First-principles data

When an O atom (bonded to 2 In and 2 Ga; to 1 In and 2 Ga without the defect; 3.56 Å from the defect) at an O vacancy (charge +2; the missing O was bonded to 3 In and 1 Ga; nearest metals In at 2.2 Å, Ga at 2.3 Å, In at 2.5 Å, In at 2.6 Å and Ga at 3.8 Å) in a-InGaO (In:Ga = 1:1) is calculated with HSE06 on r²SCAN geometries (remark: such values missed their lab check; a learned potential made the glass), the quadrupole coupling C_Q of ¹⁷O is 2.48 MHz. When Ni_Ru in ruthenium monosilicide (space group Pm-3m, no. 221) is calculated with r²SCAN (remark: not checked against measurements), the formation energy relative to that of Ni's most stable site (extreme Ru-rich limit, where a native defect costs no energy) is 0.00 eV, the formation energy relative to that of Ni's most stable site (extreme Si-rich limit, where a native defect costs no energy) is 0.00 eV and the formation energy relative to that of Ni's most stable site (chemical potentials midway between their two extremes) is 0.00 eV. When the gas-phase dissociative ionization e⁻ + RuMe → Ru⁺ + CH3 + 2 e⁻ is calculated with B2GP-PLYP-D3(BJ)//ωB97X-D3(BJ) (remark: not checked against measurements; an atom's spin-orbit lowering may be too small), the thermochemical threshold energy at 0 K is 9.37 eV. When the reaction [CHO2]* + Ru(tmm)(CO)3 → [CHO2]Ru(tmm)(CO)2* + CO (Ru(tmm)(CO)3 = tricarbonyl(trimethylenemethane)ruthenium) at a full inhibitor layer of HCOOH (bound by HCOOH + NH2* → CHO2* + NH3; 4.3 per nm²) on amorphous Si3N4 with 4.3 NH2 and 4.3 NH per nm² (1.16 nm² cell, gas at 10 Pa) is calculated with transition-state theory on HSE06-D3(BJ)//r²SCAN+rVV10 (remark: not checked against measurements; an unconfirmed saddle; its edge-sharing tetrahedra may be unusually reactive; one patch of a glass that a learned potential made; the slab has a lower form; with estimated vibrations), the log10 of the net rate per site in s⁻¹, ignoring competing reactions (150 °C) is -15.8, the log10 of the net rate per site in s⁻¹, ignoring competing reactions (250 °C) is -12.8 and the log10 of the net rate per site in s⁻¹, ignoring competing reactions (350 °C) is -10.8. When 1/2[1-10](111) slip in boron nitride (space group F-43m, no. 216) (on the shuffle plane, slip plane stretched equibiaxially by 2%) is calculated with HSE06 on r²SCAN geometries (remark: not checked against measurements), the unstable stacking fault energy (relaxed only along the normal) is 7799 mJ/m². When wurtzite GaN doped with 45.8% Sc on the cation sites (σ = 0, Ga26Sc22N48 SQS (one configuration), homogeneous P reversal, wurtzite → h-BN-like → inverted wurtzite) is calculated with r²SCAN+rVV10, the volume per cation site (at the transition state) is 23.98 Å³, the c/a ratio (at the transition state) is 1.286 and the calculated band gap (at the transition state) is 1.97 eV. When the decomposition of adsorbed star-like C4 to adsorbed CCC and an adsorbed C atom over Ru(10-15) (star-C4: three bare carbon atoms around a fourth) is calculated with rev-vdW-DF2, the C-C distance in the transition state (breaking bond) is 1.89 Å, the magnitude of the transition state's imaginary frequency (rigid slab) is 368 cm-1, the net Bader charge on the adsorbate in the transition state is -1.65 e and the zero-point correction to the forward barrier is -0.06 eV. We ran one-shot HSE06 on r²SCAN+rVV10 orbitals and geometries on free-standing α-Ga2O3 in the corundum structure (R-3c, (0001) slab, thickness = 6 cation layers) (indices defined for lattice constants 5.0, 5.0, 13.4 Å, nothing adsorbed) (remark: not checked against measurements; the k-mesh can miss a band edge) and found that its electron affinity (from the bulk band edge, mean of both faces) is 3.42 eV. We ran r²SCAN+rVV10//rev-vdW-DF2 on the reaction cyclo[C(CH2CH3)CH2CH2CHCH]* → EtCpH* + H* on Ir(111) (EtCpH: 1-ethylcyclopentadiene) (remark: the same calculation in rev-vdW-DF2 missed its lab check) and found that its activation barrier from the adsorbed reactant is 0.28 eV. When rock salt GaN with Zn on 25% of the cation sites and Ti on 25% of the cation sites (stress-free, one quasi-random Ga24Zn12Ti12N48 cell) is calculated with r²SCAN (remark: not checked against measurements), the lattice constant a is 4.262 Å. When dissociative electron ionisation of an isolated AsOF molecule into AsF⁺, atomic oxygen and 2 outgoing electrons is calculated with B2GP-PLYP-D3(BJ)//ωB97X-D3(BJ) (remark: not checked against measurements), the thermochemical threshold energy at 0 K is 14.81 eV. When hcp Re (10-11)[1-210] symmetric tilt boundary is calculated with r²SCAN + Landauer transport (remark: this method missed its lab check; may not be converged), the specific resistance is 0.633 fΩ m², the mean electron reflection probability is 43.4 % and the Landauer conductance per area is 0.6851 ×10¹⁵ S/m². When CF(ads) → C(ads) + F(ads) on W(110) is calculated with rev-vdW-DF2, the C-F distance in the transition state (breaking bond) is 1.67 Å, the magnitude of the transition state's imaginary frequency (rigid slab) is 281 cm-1, the net Bader charge on the adsorbate in the transition state is -1.42 e and the zero-point correction to the forward barrier is -0.04 eV. When a surface Si atom (bonded to 4 Ni and Si, and to N of the adsorbate; level with the adsorbate-free surface's top heavy atom) beside intact adsorbed Co(CO)3(NO) on bare NiSi(010), in the setting Pnma, whose b is the shortest axis (coverage 0.89 per nm²) is calculated with PBEsol ΔSCF on r²SCAN+rVV10 geometries (remark: its lab check passed, but had no case like this; the thin slab distorts; the surface is metastable, as it has a lower form; partly dissociated, with a bond stretched by over 18%; a bond of the surface opens), the core-level Si 2p3/2 binding energy (from the Fermi level, calibrated to one measured line) is 99.71 eV and the core-level Si 2p3/2 binding-energy shift (relative to the substrate's own line) is -0.06 eV. When Ta_In in bixbyite indium oxide (space group Ia-3, no. 206) (indium site of C2 point symmetry, charge q = +2, scattering from mobile carriers omitted, [defect] = 1 × 10²⁶ m⁻³) is calculated with PBEsol (partly with r²SCAN force constants) + T-matrix and Boltzmann transport (remark: the same calculation in r2SCAN missed its lab check on dopants that give free carriers), the lattice thermal conductivity at 300 K (with only the defect's mass change) is 12.2 W/(m K). We ran optB88-vdW//rev-vdW-DF2 on the reaction Ta(N(CH3)2)5(NH2)* → Ta(N(CH3)2)5(NH)* + H* on N-terminated ε-TaN(10-11) (remark: this method puts whole depositions too far uphill) and found that its reaction energy (each species adsorbed separately) is -1.34 eV. When Mn_Si in diamond cubic silicon (N↑ − N↓ equivalent to 2 μB at q = +1 and 3 μB at q = 0) is calculated with HISS + one-dimensional multiphonon theory with HSE06 coupling (remark: may be a broken-symmetry spin state; the carrier changes its orbital on the way; from an extrapolated curve; such values missed their lab check badly, and real capture can be far faster), the direct multiphonon capture cross-section at 300 K (hole capture at charge 0) is 1.7e-16 cm². When 4-layer MoS2 with AbA BcB CbC BaB stacking (anion positions in capital letters, lowest atomic plane first) is calculated with LDA (remark: not checked against measurements; the LDA lacks long-range dispersion), the interlayer binding energy (per interface) is 12.72 meV/Å². When an isolated pair of neutral Cr and Xe atoms (lowest electronic state found) is calculated with scalar-relativistic r²SCAN, the highest occupied orbital energy (2.2 Å apart) is -3.13 eV, the highest occupied orbital energy (2.4 Å apart) is -3.28 eV, the highest occupied orbital energy (2.6 Å apart) is -3.42 eV, the highest occupied orbital energy (2.8 Å apart) is -3.55 eV, the highest occupied orbital energy (3 Å apart) is -3.64 eV and the highest occupied orbital energy (3.25 Å apart) is -3.70 eV. We ran harmonic transition-state theory on rev-vdW-DF2 on the reaction Mo((CH3)3CNH)(NH2)* → Mo((CH3)3CNH)(NH)* + H* on Mo/N-terminated β-Mo2N(001) (remark: this method missed its lab check on barriers; the program warned about an electronic state) and found that its log10 of the forward rate constant in s⁻¹ (200 °C) is 2.8, its log10 of the forward rate constant in s⁻¹ (300 °C) is 4.6 and its log10 of the forward rate constant in s⁻¹ (400 °C) is 6.0. When the gas-phase reaction BCl2(Me-amd) → BCl2 + Me-amd (Me-amd: N,N'-dimethylacetamidinato) is calculated with PBE0-D3(BJ), the shortest B-N distance to the leaving ligand in the reactant is 1.567 Å, the longest B-N distance to the leaving ligand in the reactant is 1.570 Å, the total Wiberg-Mayer bond order to the leaving ligand is 1.51, the Bader charge on the leaving ligand in the reactant is -0.68 e and the electronic dissociation energy to unrelaxed fragments is 662 kJ/mol. When N on O's site in amorphous Ga-Zn oxide (Ga:Zn = 2:1) (at an O site originally bonded to Ga at 1.84 Å, Ga at 1.86 Å, Ga at 1.89 Å) is calculated with r²SCAN (remark: a learned potential made the glass; not checked against measurements, and a related check on crystals missed; one site in one model), the transition level above valence band (+1/-1) is 0.51 eV. We ran PBEsol (partly with r²SCAN force constants) + T-matrix and Boltzmann transport on Ba on C's site in C (space group Fd-3m) (neutral) (remark: the same calculation in r2SCAN missed its lab check; from a small supercell, whose images affect the defect strongly) and found that its lattice thermal conductivity at 300 K (1e17 defects/cm³) is 2280 W/(m K), its lattice thermal conductivity at 300 K (1e18 defects/cm³) is 2060 W/(m K), its lattice thermal conductivity at 300 K (1e19 defects/cm³) is 1270 W/(m K) and its lattice thermal conductivity at 300 K (1e20 defects/cm³) is 371 W/(m K). We ran HISS on the •Ge≡Ge3 defect near the GeO2/Ge(001) interface (1.5 Å into the Ge from interface 2, total charge 0, reaction: Ge• + H2O → Ge-OH + H) (remark: one path at one site in one model; the released atom ends up bonded, not free; an end point may not be fully relaxed; the path dips below its end; not checked against measurements) and found that its reaction energy (final less initial state) is 1.04 eV. When C on Ta's site in Ta3N5 (space group Cmcm) (on the 8f site with 6 N neighbours at a mean 2.09 Å) is calculated with r²SCAN with HSE06 band edges (remark: this method missed its lab check), the highest stable charge is 3 e and the lowest stable charge is -1 e. When W_Si in CoSi2(111) (Si termination, depth 1.5 Å) is calculated with BEEF-vdW on rescaled rev-vdW-DF2 geometries (remark: the same calculation in rev-vdW-DF2 missed its lab check on pure metals; the thin clean slab is slightly more stable with its upper planes slid), the substitution energy (W taken from solid W, Si returned to solid Si) is 1.09 eV and the segregation energy (from the like site 6.1 Å deep, negative if this site is favored) is 0.18 eV. We ran RPBE-D3//r²SCAN+rVV10 on SiMe2Cl2 adsorbed on bare Ge(100), with buckled dimers (p(2×2)) (coverage 0.78 per nm², reacted: split into SiC2H6Cl (on Ge) and Cl (on Ge), 1 Si-Cl bond opened) (remark: the same calculation in r2SCAN+rVV10 missed its lab check; other products may be lower) and found that its reactive adsorption energy from the gas (negative if exothermic) is -1.29 eV. We ran B2GP-PLYP-D3(BJ)//ωB97X-D3(BJ) on the gas-phase dissociative ionization e⁻ + CoCl2(NCMe) → CoCl2⁺ + MeCN + 2 e⁻ (NCMe: acetonitrile) (remark: not checked against measurements) and found that its thermochemical threshold energy at 0 K is 11.54 eV. When the H3O⁺-assisted cleavage of the Si–N bond of Si(NH2)(OH)2-N(SiH3)2 (a Si3N4 model cluster) by HF in water (3 additional explicit water molecules, 1 M preassociated etchant, associative pathway) is calculated with ωB97M-V/SMD//B3LYP-D4 (remark: this method missed its lab check), the electronic energy of the product complex relative to the separated reactants is -165.9 kJ/mol. When the gas-phase reaction MoO2HCl → MoO2 + HCl is calculated with transition-state theory on r²SCAN-D4//PBE0-D3(BJ) (remark: not checked against measurements; the saddle lies below the separated products; the products need a change of spin), the log10 of the high-pressure rate constant in s⁻¹ (200 °C) is -17.6, the log10 of the high-pressure rate constant in s⁻¹ (300 °C) is -11.5 and the log10 of the high-pressure rate constant in s⁻¹ (400 °C) is -7.2. When an isolated slab with 8 metal-atom layers built from bulk P42/nmc HfO2 in the (100) orientation (indices w.r.t. 3.6×3.6×5.2 Å cell, O swapped for 2 F on both sides, 3× per side per 37 Å²) is calculated with r²SCAN+rVV10 (remark: not checked against measurements), the energy of the crystal that it was cut from relative to the bulk monoclinic (P21/c) phase is 127.8 meV per cation. When Si (Fd-3m) with B on 1.85% of the Si sites (9.2×10²⁰ cm⁻³) (periodic array of neutral dopants, at the undoped r2SCAN lattice, no spin-orbit coupling) is calculated with TASK on r²SCAN geometries (remark: not checked against measurements), the dopant scattering potential for holes (rms matrix element times cell volume, between states 0.67 Å⁻¹ apart and 0.38 eV from the band edge) is 13 eV Å³.